First-principles data

r2SCAN meta-GGA run on hexagonal B7CSc4 (space group P6/mmm), far pair finished: minimum C–C separation = 3.566 Å
r2SCAN meta-GGA run on monoclinic CNb4O8Sr2Ta (space group C2), far pair finished: minimum C–C separation = 4.878 Å
r2SCAN meta-GGA run on monoclinic B5CMo10 (space group P2), close pair finished: minimum C–C separation = 3.566 Å